DFT results

crystal; case; functional; result
AlN (aluminum nitride); nearest-neighbor B_Al–Be_Al pair, charge 0, spin 1/2, about C1 symmetry; PBEsol on HSE06 geometries; "net spin on all the Al atoms 0.03 electrons; net spin on all the B atoms -0.01 electrons; net spin on all the Be atoms 0.01 electrons; net spin on all the N atoms 0.97 electrons"
theta-Al2O3; nearest-neighbor Hf_Al–N_O pair, charge -1, spin 1/2, on the Al site with 6 O at a mean 1.93 Å and the O site with 4 Al at a mean 1.93 Å, about Cs symmetry; HSE06; "net spin on all the Al atoms 0.28 electrons; net spin on all the Hf atoms 0.37 electrons; net spin on all the N atoms 0.00 electrons; net spin on all the O atoms 0.36 electrons"